With RPBE//r²SCAN+rVV10, we obtain for the reaction Zr(NH2)2* + F* + NH3(g) → Zr(NH2)3* + HF(g) at a top Zr atom (originally bonded to 6 F) on β-ZrF4(100) surface (in-plane supercell area: 1.54 nm2) (remark: not checked against measurements; a state may be metastable) a reaction energy of the ligand's uptake of 1.15 eV. With HSE06-D3(BJ)//r²SCAN+rVV10, we obtain for the reaction Zr(CH3)2* + F* + CH4(g) → Zr(CH3)3* + HF(g) at a top Zr atom (originally bonded to 6 F) on β-ZrF4(100) surface (in-plane supercell area: 1.54 nm2) (remark: not checked against measurements) a reaction energy of the ligand's uptake of 2.96 eV. With r²SCAN+rVV10, we obtain for the reaction Ga(NH3)* + NH3(g) → Ga(NH3)2* at a top Ga atom (originally bonded to 5 F) on GaF3(01-12) at its fivefold site (2.01 nm² cell) (remark: not checked against measurements; a state may be metastable) a reaction energy of the ligand's uptake of -0.37 eV. With HSE06-D3(BJ)//r²SCAN+rVV10, we obtain for the reaction Al(CH3)* + F* + CH4(g) → Al(CH3)2* + HF(g) at a top Al atom (originally bonded to 2 O and 2 F) on a-Al2O3 surface, F surface density 7.2 nm⁻² (in-plane supercell area: 1.11 nm2) (remark: not checked against measurements; a state may be metastable; one patch of a glass that a learned potential made; the surface is metastable, as it has a lower form) a reaction energy of the ligand's uptake of 2.28 eV. Calculations on the reaction Al(NH2)* + F* + NH3(g) → Al(NH2)2* + HF(g) at a top Al atom (originally bonded to 5 F) on α-AlF3(01-12) at its fivefold site (1.92 nm² cell) with rev-vdW-DF2//r²SCAN+rVV10 (remark: not checked against measurements) yield a reaction energy of the ligand's uptake of 0.91 eV. Calculations on the reaction Zn(NH3)* + NH3(g) → Zn(NH3)2* at a top Zn atom (originally bonded to 4 F and 1 O) on surface-fluorinated wurtzite ZnO(10-10), θ(F) = 11.9 nm⁻² (in-plane supercell area: 1.34 nm2) with rev-vdW-DF2//r²SCAN+rVV10 (remark: not checked against measurements; the surface is metastable, as it has a lower form) yield a reaction energy of the ligand's uptake of -1.24 eV. With rev-vdW-DF2//r²SCAN+rVV10, we obtain for the reaction HfI3* + F* + SiI4(g) → HfI4* + SiFI3(g) at a top Hf atom (originally bonded to 5 F and 1 O) on amorphous HfO2 with 6.7 F per nm² (1.19 nm² cell) (remark: not checked against measurements; a state may be metastable; one patch of a glass that a learned potential made; the surface is metastable, as it has a lower form) a reaction energy of the ligand's uptake of -0.21 eV. Calculations on the reaction Hf(PMe3)* + PMe3(g) → Hf(PMe3)2* at a top Hf atom (originally bonded to already come out onto the surface, 6.3 Å from its site, and has 6 F) on F-covered monoclinic HfO2(-111), 18.3 F atoms/nm² (rebuilt surface geometry, in-plane cell area 1.31 nm²) with rev-vdW-DF2//r²SCAN+rVV10 (remark: not checked against measurements; a state may be metastable; the surface has many rebuilt forms, and lower ones may exist; the surface is metastable, as it has a lower form) yield a reaction energy of the ligand's uptake of -1.24 eV. Calculations on the reaction Mg(Me2amd)* + H(Me2amd)(g) → Mg(Me2amd)2* + H* (on O) (Me2amd = N,N'-dimethylacetamidinate) at a top Mg atom (originally bonded to 5 O) on clean (100) surface of MgO (in-plane supercell area: 1.41 nm2) with rev-vdW-DF2//r²SCAN+rVV10 (remark: not checked against measurements; a state may be metastable) yield a reaction energy of the ligand's uptake of -0.12 eV. Calculations on the reaction Zr* + F* + HCl(g) → ZrCl* + HF(g) at a top Zr atom (originally bonded to already come out onto the surface, 6.4 Å from its site, and has 6 F) on F-covered monoclinic ZrO2(-111), 18.0 F atoms/nm² (rebuilt surface geometry, in-plane cell area 1.33 nm²) with rev-vdW-DF2//r²SCAN+rVV10 (remark: not checked against measurements; the surface has many rebuilt forms, and lower ones may exist; the surface is metastable, as it has a lower form) yield a reaction energy of the ligand's uptake of 0.26 eV. With rev-vdW-DF2//r²SCAN+rVV10, we obtain for the reaction Y* + F* + Hacac(g) → Y(acac)* + HF(g) at a top Y atom (originally bonded to 8 F) on (010) surface of YF3 (in-plane supercell area: 1.66 nm2) (remark: not checked against measurements) a reaction energy of the ligand's uptake of 0.02 eV. Calculations on the reaction Hf* + F* + SiBr4(g) → HfBr* + SiFBr3(g) at a top Hf atom (originally bonded to 6 F) on (100) surface of HfF4 (in-plane supercell area: 1.52 nm2) with RPBE//r²SCAN+rVV10 (remark: not checked against measurements) yield a reaction energy of the ligand's uptake of -0.06 eV. Calculations on the reaction Ga* + Hhfac(g) → Ga(hfac)* + H* (on O) at a top Ga atom (originally bonded to 3 O) on bare β-Ga2O3(010) (1.37 nm² cell) with rev-vdW-DF2//r²SCAN+rVV10 (remark: not checked against measurements; the surface is metastable, as it has a lower form) yield a reaction energy of the ligand's uptake of -2.60 eV. With RPBE//r²SCAN+rVV10, we obtain for the reaction InCl* + F* + HCl(g) → InCl2* + HF(g) at a top In atom (originally bonded to 6 F) on (01-12) surface of InF3 (in-plane supercell area: 1.17 nm2) (remark: not checked against measurements; a state may be metastable) a reaction energy of the ligand's uptake of 0.18 eV. With rev-vdW-DF2//r²SCAN+rVV10, we obtain for the reaction In(dmae)* + Hdmae(g) → In(dmae)2* + H* (on O) (dmae = 2-dimethylaminoethoxide) at a top In atom (originally bonded to 5 O) on bare (111) facet of bixbyite-structured In2O3 (in-plane supercell area: 1.78 nm2) (remark: not checked against measurements; a state may be metastable) a reaction energy of the ligand's uptake of -0.73 eV. Calculations on the reaction Cu(CH3)* + Cl* + CH4(g) → Cu(CH3)2* + HCl(g) at a top Cu atom (originally bonded to 4 Cl) on (001) surface of CuCl2 (in-plane supercell area: 1.67 nm2) with HSE06-D3(BJ)//r²SCAN+rVV10 (remark: not checked against measurements; a lower magnetic state may exist; a state may be metastable; an electron also moves, which the equation doesn't show; its electronic state is in doubt) yield a reaction energy of the ligand's uptake of 1.60 eV.